Computed values

RuAl (ruthenium aluminide) in No. 221, molybdenum atoms randomly occupying aluminum lattice sites, 11.8 defects per 100 lattice sites, i.e. 24% of the Al sublattice
functional: GGA-PBEsol
shortest distance from Mo to the nearest Mo: 3.00 Å
shortest distance from Mo to the nearest Al: 2.86 Å
shortest distance from Mo to the nearest Ru: 2.46 Å
shortest distance from Al to the nearest Al: 2.90 Å
shortest distance from Al to the nearest Ru: 2.53 Å
shortest distance from Ru to the nearest Ru: 2.94 Å